DFT results

* rearranged form of amorphous HfO2 with F, then modified (O replaced by 2 F: 3.3 per nm²), recoil ejection of HfF from the surface, kick along the outward normal to the group HfF as a whole, which has 1 Hf-O and 5 Hf-F bonds to the surface and whose Hf lies 2.21 Å below the highest atom, 1.19 nm² cell at 0 K, one trajectory after a recoil of 15.31 eV, the departing fragment being the kicked atoms with any ligands that hung on them, less any that have broken away: r2SCAN molecular dynamics (remark: may be off, as the trajectory didn't conserve energy well; a learned potential made the glass) elevation gain of the departing fragment at 140.55 fs 3.51 Å, elevation gain of the departing fragment at 164.54 fs 4.02 Å, elevation gain of the departing fragment at 188.53 fs 4.56 Å, elevation gain of the departing fragment at 209.53 fs 5.01 Å, elevation gain of the departing fragment at 236.53 fs 5.55 Å